clean (100)-oriented TiN surface, reaction Hf(MeCp)2Me2 → C14H19Hf* + H* (by C-H scission, with the H going to the surface's N; Hf(MeCp)2Me2 = dimethylbis(methylcyclopentadienyl)hafnium), 1.78 nm² cell; optB88-vdW//r²SCAN+rVV10 (remark: r2SCAN+rVV10 missed its lab check on barriers); E$_a$ from the adsorbed state: 1.23 eV; TS energy relative to separated reactants: 0.03 eV
amorphous TiO2 with 4.1 OH/nm² after O-H* + Mo(cht)(CO)3 → O-Mo(CO)3(cht·H)*, reaction Mo(CO)3(cht·H)* + H2 → Mo(CO)2(cht·H)(H2)* + CO, 1.46 nm² of surface per supercell; ωB97M-V//r²SCAN+rVV10 (remark: not checked against measurements; a lower path may exist; one patch of a glass that a learned potential made; the ligand could probably leave far faster unaided); E$_a$ from the adsorbed state: 0.77 eV; TS energy relative to separated reactants: 0.63 eV
a-Si$_3$N$_4$ with an areal density of 4.3 per nm² for NH$_2$ and 4.3 per nm² for NH, reaction C2H2N3* + H2O → triazole + OH* at a full inhibitor layer of 1,2,4-triazole (bound by triazole + NH2* → C2H2N3* + NH3; 3.4 per nm²), 1.16 nm² cell; r²SCAN+rVV10 (remark: this method missed its lab check on layers' densities and losses; a higher saddle may lie on the way; a lower path may exist; its edge-sharing tetrahedra may be unusually reactive; one patch of a glass that a learned potential made; the slab has a lower form); E$_a$ from the adsorbed state: 2.32 eV; TS energy relative to separated reactants: 1.52 eV
clean (100)-oriented TiC surface, reaction MoOCl4 → MoCl4* + O*, 1.21 nm² cell; rev-vdW-DF2//r²SCAN+rVV10 (remark: r2SCAN+rVV10 missed its lab check on barriers); E$_a$ from the adsorbed state: 1.68 eV; TS energy relative to separated reactants: -1.85 eV
amorphous SiO$_2$ with 4.1×10¹⁴ OH/cm², reaction O-H* + Ni(dmap)2 → O-Ni(dmap)* + Hdmap (Ni(dmap)2 = bis(1-dimethylamino-2-propoxo)nickel) at a full inhibitor layer of (dimethylamino)trimethylsilane (bound by SiMe3(NMe2) + H* → SiC3H9* + C2H7N; 2.8 per nm²), 1.45 nm² cell; ωB97M-V//r²SCAN+rVV10 (remark: not checked against measurements; crowded by its periodic images; from a constrained structure, not a true saddle; its electronic state is in doubt; one patch of a glass that a learned potential made; the slab has a lower form); E$_a$ from the adsorbed state: 2.55 eV
bare Ru(10-10), reaction Ru(EtCp)2 → C14H17Ru* + H* (by C-H scission; Ru(EtCp)2 = bis(ethylcyclopentadienyl)ruthenium) at a full inhibitor layer of (dimethylamino)trimethylsilane (bound by SiMe3(NMe2) → SiC5H14N* + ½ H2; 2.2 per nm²), less one molecule per cell,, 0.92 nm² cell; optB88-vdW//r²SCAN+rVV10 (remark: not checked against measurements; crowded by its periodic images; its electronic state is in doubt; r2SCAN+rVV10's magnetism here may be an artefact); E$_a$ from the adsorbed state: 0.88 eV
amorphous MoO3 with 4.1 OH per nm² (a model of molybdenum's native oxide), carrying the product of O-H* + Ru(acac)3 → O-Ru(acac)2* + Hacac, reaction Ru(acac)2* + H2 → RuH(acac)* + Hacac, 1.46 nm² cell; HSE06-D3(BJ)//r²SCAN+rVV10 (remark: not checked against measurements; one patch of a glass that a learned potential made; the precursor's own reaction is doubtful); E$_a$ from the adsorbed state: 1.48 eV; TS energy relative to separated reactants: 1.38 eV; reaction energy to the adsorbed products, relative to the separated reactants: -0.16 eV; overall reaction energy, separated reactants to separated products: 1.76 eV; energy required to desorb the gaseous product: 1.92 eV
W (110), bare, reaction Mo(cht)(CO)3 → Mo(cht)(CO)2* + CO* (Mo(cht)(CO)3 = tricarbonyl(cycloheptatriene)molybdenum) at a full inhibitor layer of butanethiol (bound by BuSH → C4H9S* + ½ H2; 6.1 per nm²), 1.48 nm² cell; r²SCAN+rVV10 (remark: not checked against measurements; from a constrained structure, not a true saddle; its electronic state is in doubt; the inhibitors move aside, over an unknown barrier); E$_a$ from the adsorbed state: 8.01 eV
amorphous HfO2 with 6.7 OH per nm², reaction C6H5FN* + H* → FC6H4NH2 at a full inhibitor layer of FC6H4NH2 (bound by FC6H4NH2 + OH* → C6H5NF* + H2O; 3.3 per nm²), 1.19 nm² cell; ωB97M-V//r²SCAN+rVV10 (remark: r2SCAN+rVV10 missed its lab check on layers' densities and losses; one patch of a glass that a learned potential made); E$_a$: 1.29 eV; energy of reaction to the adsorbed products: 0.72 eV; reaction energy ΔE, products fully separated: 1.78 eV; energy required to desorb the gaseous product: 1.07 eV
Si(110), with one H on each top Si atom, reaction Si-H* + GeCl4 → Si-GeCl3* + HCl, 1.25 nm² cell; r²SCAN+rVV10 (remark: this method missed its lab check on barriers); E$_a$ from the adsorbed state: 2.36 eV; TS energy relative to separated reactants: 2.04 eV
amorphous WO$_3$ surface bearing 4.1 OH groups per square nanometer, a model of the native oxide on W metal, reaction C6H11O* + H* → C6H12O at a full inhibitor layer of 3-hexyne (bound by hexyne + H* → C6H11*; 2.7 per nm²), 1.46 nm² cell; HSE06-D3(BJ)//r²SCAN+rVV10 (remark: r2SCAN+rVV10 missed its lab check on layers' densities and losses; one patch of a glass that a learned potential made); E$_a$: 1.94 eV; energy of reaction to the adsorbed products: 0.50 eV; reaction energy ΔE, products fully separated: 1.71 eV; energy required to desorb the gaseous product: 1.22 eV
amorphous Ta2O5 with 4.7 OH per nm², carrying the product of O-H* + Ru(acac)2(CO)2 → O-Ru(acac)(CO)2* + Hacac, reaction Ru(acac)(CO)2* + H2 → RuH(CO)2* + Hacac, 1.27 nm² cell; HSE06-D3(BJ)//r²SCAN+rVV10 (remark: not checked against measurements; a lower path may exist; one patch of a glass that a learned potential made; the precursor's own reaction is doubtful; the reference surface relaxed to a lower form; the slab has a lower form); E$_a$ from the adsorbed state: 1.70 eV; TS energy relative to separated reactants: 1.59 eV